When Al2Cu (I4/mmm) (-2% uniaxial strain along [100]) is calculated with PBEsol, the lattice constant c is 11.27 Å, the density is 4.597 g/cm³, the mean distance to the nearest neighbour is 2.605 Å, the shortest distance from Al to its first shell of neighbours is 2.605 Å, the longest distance from Al to its first shell of neighbours is 2.905 Å and the mean transverse strain is 0.561 %. In the lab, unstrained Al2Cu (θ' (tetragonal), I4/mmm) shows a = 4.05, c = 5.8 Å (semicoherent precipitate in Al-Cu alloy). In the lab, unstrained Al2Cu (C16, I4/mcm) shows a density of 4.357 g/cm³.